DFT results

Within DFT-PBEsol, Ag migration along the Σ9 (221)[1-10] symmetrical tilt grain boundary in fcc Rh (remark: the same calculation in r2SCAN missed its lab check) is found to have a ΔE_seg (reference: most stable solute site in bulk Rh, negative = segregation favored) of -0.33 eV.